Ca2AuTe (space group Cmcm) by r²SCAN+rVV10 => average Bader charge of Ca 1.44 e, average Bader charge of Au -1.39 e, average Bader charge of Te -1.49 e
YPSe3S (space group P-1) by r²SCAN+rVV10 => electron effective mass me* (14° off the b-axis) 0.57 m₀, effective electron mass at 19° to the a* axis 0.77 m₀, electron effective mass along a direction 15° from the reciprocal axis c* 3.0 m₀
KLiNd2Mo4O16 (space group C2/c) by HSE06 (remark: 4f levels left out) => calculated minimum direct band gap 4.82 eV
NaCuPd2F8 (space group P-1) by r2SCAN => electron effective mass for density of states calculations 14 m₀, effective density of states in the conduction band at room temperature 1.3e+21 cm⁻³, gap to the next-higher conduction band in the same spin channel 0.18 eV, mh* 20 m₀, m*_DOS,h 13 m₀, effective density of states in the valence band at room temperature 1.1e+21 cm⁻³
Sc2Sn (space group P63/mmc) by r2SCAN => Sc 3d contribution to N(EF) in states per eV per Sc atom 0.58, Sn 5s contribution to N(EF) in states per eV per Sn atom 0.010, Sn 5p contribution to N(EF) in states per eV per Sn atom 0.080
C8H6O2N2S4 (space group P-1) by r²SCAN+rVV10 => occupation n_2p per N atom 3.1, mean energy of the filled nitrogen 2p states measured from the valence band edge -6.32 eV, occupation n_3p per S atom 4.0, mean energy of the filled sulfur 3p states measured from the valence band edge -2.78 eV
Hg3O2(SO4) (space group P3121) by r²SCAN+rVV10 shifted to the HSE06 gap => calculated offset of the absorption onset above the band gap 0.52 eV, direct absorption edge (α = 10 μm⁻¹) 4.48 eV, α at 589 nm (direct transitions only) 0.00 per μm, ideal solar cell efficiency η (thickness L = 0.5 μm, direct absorption) 7.7 %
La3BiTe2 (space group P-3m1) by r²SCAN+rVV10 => DOS at EF with SOC 0.53 per eV per atom
Ni6PdPt (space group P4/mmm) by r2SCAN => volume magnetization μ0M 0.67 T, spin polarization ratio at the Fermi level -77 %
DyCoGa (space group Pnma) by r2SCAN => atomic volume 17.9 Å^3/atom
K2LiNpSe4 (space group P2/m) by r²SCAN+rVV10 => b-axis hole mass mh,b 1.3 m₀
RbPu(CO3)2 (space group C2/c) by r²SCAN+U => net magnetic moment μ 0.00 μ_B/atom
Mn3TiO8 (space group P63mc) by r²SCAN+U => effective density of states in the valence band at room temperature 2.1e+20 cm⁻³, spacing between the uppermost valence band and the next one of like spin 0.00 eV, energy separation between the spin-up and spin-down valence-band maxima 0.35 eV
ZrNbW14 (space group Cmmm) by r2SCAN => colour parameter L* 79, CIELAB a* (+ red, − green) 2, color parameter b* 3, C*ab 3
La2Pd3Si3 (space group Pmmn) by r2SCAN => occupation n_5d per La atom 2.1, occupied La 5d band centre relative to EF -2.52 eV, occupation n_4f per La atom 0.2, occupied La 4f band centre relative to EF -2.00 eV, occupation n_4d per Pd atom 9.2, occupied Pd 4d band centre relative to EF -3.73 eV
GaSiP3 (space group Pnma) by r2SCAN => reflectance at 450 nm 47 %, reflectance at 550 nm 46 %, reflectance at 633 nm 44 %, reflectance at 650 nm 44 %
ScHfNiSi2 (space group C2/m) by r2SCAN => occupation n_3p per Si atom 3.1, occupied Si 3p band centre relative to EF -3.44 eV
K2NaNpF6 (space group P21/c) by r²SCAN+U => volume magnetization μ0M 0.27 T
Li2SrZnF6 (space group R3) by HSE06 => calculated band gap 7.86 eV
Na3ScI4Br2 (space group C2) by r²SCAN+rVV10 => average Bader charge of Na 0.87 e, average Bader charge of Sc 1.87 e, average Bader charge of I -0.73 e, average Bader charge of Br -0.78 e
Hg2Sn3S8 (space group C2/m) by HSE06 => calculated band gap 1.50 eV
InCrSbO6 (space group P42nm) by r²SCAN+U shifted to the HSE06 gap => ordinary refractive index at 589 nm 2.57, refractive index nc at 589 nm 2.51
Tm15S22 (space group C2/m) by r2SCAN => colour parameter L* 53, CIELAB a* (+ red, − green) -1, color parameter b* -4, C*ab 4
MnBO3 (space group R-3) by r²SCAN+U => volume magnetization μ0M 1.02 T
ScIn(AsO4)2 (space group I-4m2) by r2SCAN => electron effective mass for density of states calculations 0.37 m₀, effective density of states in the conduction band at room temperature 5.7e+18 cm⁻³, spacing of the two lowest CBs 1.63 eV, mh* 3.0 m₀, m*_DOS,h 4.5 m₀, effective density of states in the valence band at room temperature 2.4e+20 cm⁻³
Y6Au2TeSe3 (space group C2/m) by r²SCAN+rVV10 => nearest-neighbour Y–Se distance 2.84 Å, nearest-neighbour Y–Au distance 2.89 Å, nearest-neighbour Y–Te distance 3.03 Å
Cu3MnO6 (space group P21/c) by r²SCAN+U => d ln μ/d ln V of the magnetic moment μ 0.14, modulus of hydrostatic compression 148 GPa
TaNi7As2 (space group I4/mmm) by r2SCAN => volume magnetization μ0M 0.076 T, spin polarization ratio at the Fermi level 24 %
Y4RhPd2 (space group R-3m) by r2SCAN => atomic volume 23.6 Å^3/atom
SrZn2Ge2 (space group P4/nmm) by r2SCAN => average interband dielectric loss factor ε″ over the 800–2500 nm band 13
Ge7Si25 (space group P1) by r2SCAN => hole mass mh at 6 degrees from [1−10] 0.20 m₀, hole mass mh at 6 degrees from [110] 0.34 m₀, mh* along c 0.68 m₀
Sr3Pd6Ga2 (space group Im-3m) by r2SCAN => absorption cross section per particle volume (C_abs/V) for a small sphere immersed in water, 400 to 700 nm 24 μm²/μm³, absorption cross section per particle volume (C_abs/V) for a small sphere immersed in water, 700 to 1350 nm 7.0 μm²/μm³